Simulation summary

Formula	Space group	Case	Theory	Remark	Result
CH2C(O)CCHCHC* → CHC(O)CCHCHC* + H* on Rh(211)	-	-	r2SCAN+rVV10//rev-vdW-DF2	the same calculation in rev-vdW-DF2 missed its lab check; the slab's lower magnetic state isn't used	activation barrier from the adsorbed reactant 0.74 eV
CCCC* + C2* formation from open-chain C6* on CoSi2(111) with Si termination	-	chain-C6: a chain of bare carbon atoms	r2SCAN+rVV10//rev-vdW-DF2	not checked against measurements; the surface itself rearranges	reaction energy (each species adsorbed separately) 0.24 eV
Ir-Ir contact between fcc (111) faces with interfacial F at 3.5 at/nm²	-	listed from the bottom up, close-packed rows parallel, the two leads aligned	PBEsol + Landauer transport	the same calculation in r2SCAN missed its lab check on sharp joins of pure metals; an idealized interface	specific resistance 0.461 fΩ m²; mean electron reflection probability 46.6 %; Landauer conductance per area 1.011 ×10¹⁵ S/m²
amorphous SiO2 with 4.1 OH per nm²	-	band of the antisymmetric C-H stretch of CH3 bonded to Si (4 modes per cell) at the reacting site before the step O-H* + O-SiMe2(NMe2)* → (O)2SiMe2* + HNMe2 (earlier: SiMe2(NMe2)2 binds at O-H and loses NMe2 as HNMe2), 1.5 nm² cell	rev-vdW-DF2	not checked against measurements; one small patch, and a learned potential made the glass	infrared intensity (per cell, field normal to the surface) 10 km/mol
gas-phase dissociative electron attachment e⁻ + ZnH(OEt) → ZnH⁻ + OEt	-	-	B2GP-PLYP-D3(BJ)//ωB97X-D3(BJ)	not checked against measurements; a structure keeps a stray imaginary mode	thermochemical threshold energy at 0 K 3.03 eV
amorphous Al2O3 with 7.2×10¹⁴ OH/cm²	-	reaction [C4H9O3P]H* + Ru(EtCp)2 → [C4H9O3P]Ru(EtCp)* + EtCpH (Ru(EtCp)2 = bis(ethylcyclopentadienyl)ruthenium) at a full inhibitor layer of butylphosphonic acid (bound by BuPO3H2 + OH* → PC4H10O3* + H2O; 5.4 per nm²), less one molecule per cell,, 1.11 nm² cell, gas at 10 Pa	transition-state theory on rev-vdW-DF2//r2SCAN+rVV10	not checked against measurements; one patch of a glass that a learned potential made; the reference layer relaxed to a lower form; the slab has a lower form; with estimated vibrations	log10 of the net rate per site in s⁻¹, ignoring competing reactions (150 °C) -21.3; log10 of the net rate per site in s⁻¹, ignoring competing reactions (250 °C) -17.7; log10 of the net rate per site in s⁻¹, ignoring competing reactions (350 °C) -15.2
Sb_N in free-standing monolayer h-BN	-	-	dielectric-dependent range-separated hybrid r2SCAN	such values missed their lab check	transition level above valence band (+1/0) 1.19 eV; transition level relative to the vacuum level (+1/0) -6.65 eV; transition level above valence band (0/-1) 6.78 eV; transition level relative to the vacuum level (0/-1) -1.07 eV
rutile SnO2	#136	missing oxygen atom, charge +1, spin 1/2, about C2v symmetry, nucleus: Sn with 6 O at 2.06 to 2.08 Å, 3.76 Å from the atom with the most spin, mean of 2 alike	PBEsol on HSE06 geometries	-	net spin on the atom (in its Voronoi cell) 0.004 electrons
step in which adsorbed Ru(CH3)F4 and adsorbed H react to give adsorbed RuF4 and adsorbed CH4 on Ru(0001)	-	-	RPBE//rev-vdW-DF2	-	activation barrier from the separately adsorbed reactants 1.29 eV
gaseous AsH(tBu)	-	name: (tert-butyl)hydridoarsenic	binary-encounter-Bethe (BEB) theory on Hartree-Fock orbitals with an ωB97M-V threshold	not checked against measurements	total electron-impact ionization cross section at 10 eV 0.326 Å²; total electron-impact ionization cross section at 12 eV 1.00 Å²; total electron-impact ionization cross section at 15 eV 2.52 Å²; total electron-impact ionization cross section at 20 eV 5.89 Å²; total electron-impact ionization cross section at 30 eV 10.7 Å²; total electron-impact ionization cross section at 50 eV 14.4 Å²
a-InGaZnO4 obtained at a quenching rate of 3 K ps⁻¹	-	Zn atom (bonded to 4 O; 3.81 Å from the defect) at an O vacancy (charge 0; the missing O was bonded to 1 In, 1 Ga and 2 Zn; nearest metals Zn at 1.4 Å, Zn at 1.7 Å, In at 2.3 Å, Ga at 2.7 Å and Ga at 3.1 Å)	LAK on r2SCAN geometries	such values missed their lab check; a learned potential made the glass; includes a lasting rearrangement of the glass	quadrupole coupling C_Q of ⁶⁷Zn 25.5 MHz
gas-phase dissociation SiCl(NMe2)2⁺ → Si(NMe2)2⁺ + Cl	-	-	ωB97M-V//ωB97X-D3(BJ)	not checked against measurements	dissociation energy at 0 K 4.69 eV
amorphous HfO2 with 6.7×10¹⁴ OH/cm²	-	reaction O-H* + Hf(MeCp)2Me2 → O-Hf(MeCp)Me2* + MeCpH (Hf(MeCp)2Me2 = dimethylbis(methylcyclopentadienyl)hafnium) at a full inhibitor layer of butanethiol (bound by BuSH + OH* → C4H9S* + H2O; 3.3 per nm²), less one molecule per cell,, 1.19 nm² cell, gas at 10 Pa	transition-state theory on HSE06-D3(BJ)//r2SCAN+rVV10	not checked against measurements; an unconfirmed saddle; one patch of a glass that a learned potential made; the separated products may be too high; with estimated vibrations	log10 of the net rate per site in s⁻¹, ignoring competing reactions (150 °C) -7.1; log10 of the net rate per site in s⁻¹, ignoring competing reactions (250 °C) -6.2; log10 of the net rate per site in s⁻¹, ignoring competing reactions (350 °C) -5.6
slab model of the orthorhombic Pca21 Hf0.5Zr0.5O2 (110) surface (free-standing, 8 cation layers)	-	polar axis c, Hf and Zr in alternate planes, bare	r2SCAN+rVV10	not checked against measurements	surface stress along the cell's 5.06 Å edge (positive if tensile) -2.60 N/m; surface stress perpendicular to the cell's 5.06 Å edge (positive if tensile) 0.74 N/m; magnitude of the shear surface stress along the cell's 5.06 Å edge 0.01 N/m
gas-phase dissociative electron attachment e⁻ + Co(iPr-amd) → Co + iPr-amd⁻	-	iPr-amd: N,N'-diisopropylacetamidinato	r2SCAN-D4//ωB97X-D3(BJ)	not checked against measurements	thermochemical threshold energy at 0 K 1.26 eV
reaction MoH2Cp2* + H* → MoHCp2* + H2* on Mo(110) precovered with 4.6 H per nm²	-	1.75 nm² cell	RPBE//rev-vdW-DF2	only an estimate, as no saddle converged; the clean surface's value is doubtful; the clean surface's cell may differ in width	energy of the transition state less that on the clean surface, both relative to the gas -0.39 eV
isolated neutral Cl–Hf atom pair	-	lowest electronic state found, head-on collision, by centre-of-mass energy	scalar-relativistic Hartree-Fock	not checked against measurements	distance of closest approach (at 300 eV) 0.823 Å; distance of closest approach (at 1000 eV) 0.583 Å; distance of closest approach (at 3000 eV) 0.4139 Å
electron-induced dipolar dissociation of gaseous SiHBr2I into I⁻ and SiHBr2⁺	-	-	ωB97M-V//ωB97X-D3(BJ)	not checked against measurements	thermochemical threshold energy at 0 K 7.66 eV
amorphous Si3N4 with one added Bi atom	-	charge +1, mean over cells	r²SCAN	a learned potential made the glass; the guest binds to a flaw of the glass in some cells	Bader charge of Bi (at the start of migration) 1.43 e; net spin moment (at the start of migration) 0 μB; distance from Bi to its nearest atom (at the start of migration) 2.29 Å; strain energy of the glass (at the start of migration) 4.11 eV
elementary step Al(CH3)2BrCl* → Al(CH3)BrCl* + CH3* on Al3Sc(111) with mixed Al/Sc termination	-	-	r2SCAN+rVV10//rev-vdW-DF2	the same calculation in rev-vdW-DF2 missed its lab check; only an estimate, as no saddle converged	activation barrier from the adsorbed reactant 0.62 eV
N in place of one Si atom 1.4 Å below the Si-terminated NiSi2(111) surface	-	N relaxes off the site	BEEF-vdW on rescaled rev-vdW-DF2 geometries	the same calculation in rev-vdW-DF2 missed its lab check on pure metals; metastable, as a structure with a displaced host atom lies lower	substitution energy (N taken from gaseous NH3 minus 3/2 H2, Si returned to solid Si) 3.00 eV; segregation energy (from the like site 4.6 Å deep, negative if this site is favored) 0.03 eV
dangling bond on a silicon atom with two nitrogen and one oxygen nearest neighbors, in the vicinity of the Si2N2O/Si(001) interface	-	3.4 Å into the amorphous Si2N2O from interface 2, total charge 0, reaction: Si• + NH3 → Si-NH2 + H	r²SCAN	one path at one site in one model; the bonds that change differ from those named; the released atom ends up bonded, not free; not checked against measurements	reverse barrier 1.28 eV
wurtzite GaN with 16.7% Y on the cation sublattice	-	(0001) film at +1% biaxial strain, one quasi-random Ga40Y8N48 cell	r²SCAN	not checked against measurements	static permittivity perpendicular to c (at fixed strain) 10.98; static permittivity along c (at fixed strain) 13.04
amorphous multicomponent oxide with In, Ga and Zn cations in a mole ratio of 4:2:3	-	O atom (neighbours Ga at 1.82 Å (which has 4 O), Zn at 1.95 Å (4 O), In at 2.23 Å (5 O)), defect-free, quenched sample 2	r²SCAN	not checked against measurements; a learned potential made the glass	initial-state O 1s binding-energy shift (relative to its element's mean in the defect-free film) -0.07 eV